Simulation summary

* La2MgTiO6 in P21/c: r2SCAN+U modulus of elasticity in shear 91 GPa, Young modulus 228 GPa
* Mn₃Fe₄V₆O₂₄ in P1̄, triclinic: r2SCAN+U modulus of elasticity in shear 44 GPa, Young modulus 114 GPa
* AgCoF₆ in P1̄, triclinic: r2SCAN+U modulus of elasticity in shear 19 GPa, Young modulus 46 GPa
* CaFe₃Ti₄O₁₂ in Im3̄, cubic: r2SCAN+U modulus of elasticity in shear 113 GPa, Young modulus 288 GPa